formula & symmetry & functional & remark & result & expt. \\
\hline
MgAg2Te2 & #164 & DFT-PBEsol & doubtful & electron effective mass 0.19 electron masses & - \\
ZnHgSn2P3Sb & #1 & DFT (LDA) & - & volume 24.8 Å³ per atom & - \\
tetragonal silver gallium sulfide & - & DFT-PBEsol & - & lowest optical phonon at the zone centre (negative if imaginary) 34.96 cm⁻¹; mean lattice thermal conductivity at 300 K 1.708 W/(m K); lattice thermal conductivity across the c axis at 300 K 1.790 W/(m K) & thermal conductivity 1.4 W/(m K) (chalcopyrite), thermal conductivity 1.5 W/(m K) (in the basal plane, 293 K) \\
ZnGa2SiAs3P & Cm & hybrid DFT (HSE06) & - & mean distance from As to its 4 nearest neighbours 2.434 Å; mean distance from P to its 4 nearest neighbours 2.356 Å & - \\